Simulation summary

compound  space group  system  functional  surface energy [J/m2]
HfZr4N4  I4/m  (310) surface  r²SCAN+rVV10  1.9